DFT results

Within DFT (r2SCAN), NbPd6Zn (P4/mmm, no. 123) is found to have a ρ_calc of 11.08 g/cm³, an energy relative to the most stable decomposition products of -29 meV per atom, a crystal binding energy relative to isolated atoms of 4.51 eV atom⁻¹ and a density of states at the Fermi level of 0.37 per eV per atom.
Within r2SCAN+U, HfVO4 (C2/m, no. 12) is found to have a ρ_calc of 6.25 g/cm³ and an energy relative to the most stable decomposition products of 48 meV per atom.
FePt3Be2 (P4/mmm, no. 123) was studied in DFT (r2SCAN), where its ρ_calc equals 14.96 g/cm³, its energy relative to the most stable decomposition products equals -5 meV per atom, its crystal binding energy relative to isolated atoms equals 5.53 eV atom⁻¹ and its density of states at the Fermi level equals 0.26 per eV per atom.
Within r2SCAN+rVV10, CaNd2Te4 (I-42d, no. 122) is found to have a ρ_calc of 6.44 g/cm³ and an energy relative to the most stable decomposition products of 33 meV per atom.
Within DFT (r2SCAN), ScMg2Ag (F-43m, no. 216) is found to have a ρ_calc of 4.18 g/cm³, an energy relative to the most stable decomposition products of 5 meV per atom, a crystal binding energy relative to isolated atoms of 2.72 eV atom⁻¹ and a density of states at the Fermi level of 0.51 per eV per atom.
Within r2SCAN+rVV10, Zn2GeSe4 (I-42m, no. 121) is found to have a ρ_calc of 5.14 g/cm³, an energy relative to the most stable decomposition products of 5 meV per atom and a crystal binding energy relative to isolated atoms of 3.20 eV atom⁻¹.
Zr2Ru5Si3 (R-3m, no. 166) was studied in DFT (PBEsol), where its ρ_calc equals 9.11 g/cm³, its energy relative to the most stable decomposition products equals 25 meV per atom and its density of states at the Fermi level equals 0.02 per eV per atom.
Within r2SCAN+U, Y2Mo4O15 (P21/c, no. 14) is found to have a ρ_calc of 3.98 g/cm³ and an energy relative to the most stable decomposition products of -8 meV per atom.
Experimentally, Nb2SnC (P63/mmc) has a density of 8.4 g/cm³ (theoretical density from lattice parameters). Within DFT (r2SCAN), niobium tin carbide MAX phase (P63/mmc, no. 194) is found to have a ρ_calc of 8.25 g/cm³, an energy relative to the most stable decomposition products of -34 meV per atom, a crystal binding energy relative to isolated atoms of 6.40 eV atom⁻¹ and a density of states at the Fermi level of 0.41 per eV per atom.
In2TeSe4 (I4/m, no. 87) was studied in r2SCAN+rVV10, where its ρ_calc equals 5.61 g/cm³, its energy relative to the most stable decomposition products equals -2 meV per atom and its crystal binding energy relative to isolated atoms equals 3.15 eV atom⁻¹.
Sr5Ga6O14 (Cmc21, no. 36) was studied in DFT (r2SCAN), where its ρ_calc equals 4.86 g/cm³, its energy relative to the most stable decomposition products equals 7 meV per atom and its crystal binding energy relative to isolated atoms equals 5.19 eV atom⁻¹.
Within DFT (r2SCAN), double perovskite Sr2ZnMoO6 (I4/m, no. 87) is found to have a ρ_calc of 5.79 g/cm³, an energy relative to the most stable decomposition products of 3 meV per atom and a crystal binding energy relative to isolated atoms of 5.37 eV atom⁻¹.
Zr2Se (P63/mmc, no. 194) was studied in DFT (r2SCAN), where its ρ_calc equals 6.60 g/cm³, its energy relative to the most stable decomposition products equals 41 meV per atom, its crystal binding energy relative to isolated atoms equals 5.65 eV atom⁻¹ and its density of states at the Fermi level equals 0.47 per eV per atom.
Within r2SCANh, Zn26AlS27 (F-43m) is found to have a ρ_calc of 4.03 g/cm³ and an energy relative to the most stable decomposition products of 34 meV per atom.
Within OFR2, NiIrSi (F-43m, no. 216) is found to have a ρ_calc of 11.55 g/cm³ and a density of states at the Fermi level of 0.40 per eV per atom.
Cs3CuS2 (R-3c, no. 167) was studied in DFT (r2SCAN), where its ρ_calc equals 3.72 g/cm³, its energy relative to the most stable decomposition products equals -23 meV per atom and its crystal binding energy relative to isolated atoms equals 3.06 eV atom⁻¹.
CaCu4P2 (P42/mnm) was studied in DFT (r2SCAN), where its ρ_calc equals 5.97 g/cm³, its energy relative to the most stable decomposition products equals -25 meV per atom, its crystal binding energy relative to isolated atoms equals 4.01 eV atom⁻¹ and its density of states at the Fermi level equals 0.16 per eV per atom.
Within DFT (r2SCAN), Ta4BeAl (P4/mcc, no. 124) is found to have a ρ_calc of 13.22 g/cm³, an energy relative to the most stable decomposition products of 1 meV per atom, a crystal binding energy relative to isolated atoms of 6.78 eV atom⁻¹ and a density of states at the Fermi level of 0.47 per eV per atom.
LiCePd2As2 (P-3m1, no. 164) was studied in DFT (r2SCAN), where its ρ_calc equals 7.81 g/cm³, its energy relative to the most stable decomposition products equals -7 meV per atom, its crystal binding energy relative to isolated atoms equals 4.23 eV atom⁻¹ and its density of states at the Fermi level equals 0.71 per eV per atom.
Mn3PdO8 (R-3m, no. 166) was studied in r2SCAN+U+rVV10, where its ρ_calc equals 5.15 g/cm³ and its energy relative to the most stable decomposition products equals 81 meV per atom.
ZrMnAl (Amm2, no. 38) was studied in DFT (r2SCAN), where its ρ_calc equals 5.55 g/cm³, its energy relative to the most stable decomposition products equals 31 meV per atom, its crystal binding energy relative to isolated atoms equals 4.59 eV atom⁻¹ and its density of states at the Fermi level equals 0.56 per eV per atom.
Within r2SCAN+rVV10, Bi2VO5 (Ama2, no. 40) is found to have a ρ_calc of 8.33 g/cm³, an energy relative to the most stable decomposition products of 125 meV per atom and a crystal binding energy relative to isolated atoms of 4.83 eV atom⁻¹.
Sr5Mo2N7 (P-1, no. 2) was studied in r2SCAN+rVV10, where its ρ_calc equals 4.92 g/cm³, its energy relative to the most stable decomposition products equals -14 meV per atom and its crystal binding energy relative to isolated atoms equals 5.11 eV atom⁻¹.
Sb2AsSe2 (C2/m, no. 12) was studied in r2SCAN+D4, where its ρ_calc equals 5.90 g/cm³ and its energy relative to the most stable decomposition products equals -3 meV per atom.
Ba2Sn3O8 (C2/m, no. 12) was studied in DFT (r2SCAN), where its ρ_calc equals 5.98 g/cm³, its energy relative to the most stable decomposition products equals 46 meV per atom and its crystal binding energy relative to isolated atoms equals 5.09 eV atom⁻¹.
Within DFT (r2SCAN), Rb3AuSn4 (Pmmn, no. 59) is found to have a ρ_calc of 4.84 g/cm³, an energy relative to the most stable decomposition products of -46 meV per atom and a crystal binding energy relative to isolated atoms of 2.71 eV atom⁻¹.
Cu2MgIn2S5 (C2221) was studied in DFT (r2SCAN), where its ρ_calc equals 4.18 g/cm³, its energy relative to the most stable decomposition products equals 12 meV per atom and its crystal binding energy relative to isolated atoms equals 3.74 eV atom⁻¹.
CaLaZnNbO6 (Pc, no. 7) (no spin) was studied in DFT (r2SCAN), where its ρ_calc equals 5.79 g/cm³ and its crystal binding energy relative to isolated atoms equals 6.12 eV atom⁻¹.
Within r2SCAN+rVV10, Rb2K2OI2 (I4/mmm, no. 139) is found to have a ρ_calc of 3.43 g/cm³, an energy relative to the most stable decomposition products of -10 meV per atom and a crystal binding energy relative to isolated atoms of 2.85 eV atom⁻¹.
Within DFT (r2SCAN), InTaSe2 (P-6m2, no. 187) is found to have a ρ_calc of 7.89 g/cm³, an energy relative to the most stable decomposition products of -13 meV per atom, a crystal binding energy relative to isolated atoms of 4.60 eV atom⁻¹ and a density of states at the Fermi level of 0.39 per eV per atom.
Th2Zn17 (R-3m, no. 166) was studied in DFT (r2SCAN), where its ρ_calc equals 8.63 g/cm³, its energy relative to the most stable decomposition products equals -21 meV per atom, its crystal binding energy relative to isolated atoms equals 2.20 eV atom⁻¹ and its density of states at the Fermi level equals 0.21 per eV per atom.
In experiments on Na2ZrO3 (hexagonal), the density is 4 g/cm³. Na2ZrO3 (sodium zirconate) (C2/c, no. 15) was studied in DFT (r2SCAN), where its ρ_calc equals 4.26 g/cm³, its energy relative to the most stable decomposition products equals 44 meV per atom and its crystal binding energy relative to isolated atoms equals 5.49 eV atom⁻¹.